Simulation summary

| Compound | Symmetry | Case | Method | Remark | Result |
|---|---|---|---|---|---|
| MoSeTe | R3m | sheet, 3 layers | PBE+D3(BJ) | - | mean nearest-neighbor separation 2.595 Å; z_max − z_min of the atomic positions 16.59 Å; mean interlayer distance 6.550 Å |
| alpha-MgCl2 | - | 2D sheet, 4L | PBE+D3(BJ) | - | mean nearest-neighbor separation 2.501 Å; z_max − z_min of the atomic positions 20.32 Å; mean interlayer distance 5.853 Å |
| Ga2Se3 | - | (010)-oriented film, thickness ≈ 12 Å, Te substituted for the outermost Se | GGA-PBE | - | mean nearest-neighbor separation 2.423 Å; z_max − z_min of the atomic positions 10.91 Å; distance from a substituent to the closest unsubstituted atom of the slab 2.532 Å |
| RhPd2 | - | (0001)-oriented film, t_film ≈ 14 Å, surface ∥ parent {111}_cubic, outermost Pd → Cu | GGA-PBE | - | mean nearest-neighbor separation 2.649 Å; z_max − z_min of the atomic positions 10.89 Å; distance from a substituent to the closest unsubstituted atom of the slab 2.601 Å |
| Ru2Ir(1 0 0) surface | Immm | 5.4 Å slab | GGA-PBE | - | mean nearest-neighbor separation 2.559 Å; film thickness measured between the outermost atomic centers 3.701 Å; minimum distance between any two atoms 2.548 Å |
| clinoenstatite-type MgGeO3(0 0 1) surface | - | 5.1 Å slab | GGA-PBE | - | mean nearest-neighbor separation 1.800 Å; film thickness measured between the outermost atomic centers 4.420 Å; minimum distance between any two atoms 1.694 Å |
| 4H-CdI2 | P6_3mc | 2D sheet, 3L | PBE+D3(BJ) | - | mean nearest-neighbor separation 3.002 Å; z_max − z_min of the atomic positions 17.20 Å; mean interlayer distance 6.862 Å |
| LiAuO(1 0 0) surface | I4/mmm | 13.8 Å slab | GGA-PBE | - | mean nearest-neighbor separation 1.989 Å; film thickness measured between the outermost atomic centers 12.82 Å; minimum distance between any two atoms 1.844 Å |
| Ca2PdCd | - | (010)-oriented film, around 8 Å in thickness, indices relative to the ordered structure's axes, outermost Ca exchanged for Ba | GGA-PBE | - | mean nearest-neighbor separation 2.899 Å; z_max − z_min of the atomic positions 7.434 Å; distance from a substituent to the closest unsubstituted atom of the slab 2.964 Å |
| B2NP(11-20) surface | R3m | 10.1 Å slab | GGA-PBEsol | - | mean nearest-neighbor separation 1.639 Å; film thickness measured between the outermost atomic centers 9.512 Å; minimum distance between any two atoms 1.479 Å |
| MgZr2O5 | Cmcm | (001) surface, 10.4 Å film | GGA-PBEsol | - | mean nearest-neighbor separation 1.968 Å; film thickness measured between the outermost atomic centers 9.324 Å; minimum distance between any two atoms 1.836 Å |
| CdHgZnS3 | P3m1 | (11-20) surface, 8.0 Å film | GGA-PBEsol | - | mean nearest-neighbor separation 2.381 Å; film thickness measured between the outermost atomic centers 6.741 Å; minimum distance between any two atoms 2.254 Å |
| Ga3AlN4 | P3m1 | (11-20) surface, 8.0 Å film | GGA-PBE | - | mean nearest-neighbor separation 1.892 Å; film thickness measured between the outermost atomic centers 6.493 Å; minimum distance between any two atoms 1.797 Å |
| CoTi(1 1 0) surface | Pm-3m | 12.5 Å slab | GGA-PBEsol | doubtful | mean nearest-neighbor separation 2.472 Å; film thickness measured between the outermost atomic centers 10.43 Å; minimum distance between any two atoms 2.350 Å |
| Ni2B(1 0 0) surface | I4/mcm | 5.0 Å slab | GGA-PBE | - | mean nearest-neighbor separation 1.969 Å; film thickness measured between the outermost atomic centers 3.946 Å; minimum distance between any two atoms 1.938 Å |
| SrCeO3(11-20) surface | P3m1 | 5.8 Å slab | GGA-PBE | - | mean nearest-neighbor separation 2.223 Å; film thickness measured between the outermost atomic centers 4.368 Å; minimum distance between any two atoms 2.089 Å |
| ZrTiSe2Te2 | Pm | 2D sheet, 2L | PBE+D3(BJ) | - | mean nearest-neighbor separation 2.651 Å; z_max − z_min of the atomic positions 9.723 Å; mean interlayer distance 6.298 Å |
| AuIn2 | Fm-3m | (110) surface, 7.1 Å film | GGA-PBE | - | mean nearest-neighbor separation 2.877 Å; film thickness measured between the outermost atomic centers 4.969 Å; minimum distance between any two atoms 2.840 Å |
| HfZr2N3(1 1 0) surface | I4/mmm | 6.8 Å slab | GGA-PBEsol | - | mean nearest-neighbor separation 2.193 Å; film thickness measured between the outermost atomic centers 4.735 Å; minimum distance between any two atoms 2.118 Å |
| α-quartz SiO2(0001) surface | - | 5.5 Å slab | GGA-PBE | - | mean nearest-neighbor separation 1.591 Å; film thickness measured between the outermost atomic centers 4.706 Å; minimum distance between any two atoms 1.533 Å |
| Cu(1 1 0) surface | - | 5.0 Å slab | GGA-PBEsol | - | mean nearest-neighbor separation 2.453 Å; film thickness measured between the outermost atomic centers 3.609 Å; minimum distance between any two atoms 2.453 Å |
| CdSiAs2(11-20) surface | R3m | 4.2 Å slab | GGA-PBE | - | mean nearest-neighbor separation 2.386 Å; film thickness measured between the outermost atomic centers 3.186 Å; minimum distance between any two atoms 2.301 Å |
| FeCoO4 | P2/m | 2D sheet, 1-layer slab | PBE+D3(BJ) | - | mean nearest-neighbor separation 1.876 Å; z_max − z_min of the atomic positions 1.942 Å; lattice parameter a 2.808 Å; lattice parameter b 4.857 Å |
| ordered PtGe0.5Si0.5(1 0 0) surface | Pmn2_1 | 5.5 Å slab | GGA-PBE | - | mean nearest-neighbor separation 2.433 Å; film thickness measured between the outermost atomic centers 3.829 Å; minimum distance between any two atoms 2.393 Å |